r²SCAN predicts that As2 Cd2 Li8 Se3 in R-3m has an ε_elec from r2SCAN of 6.01.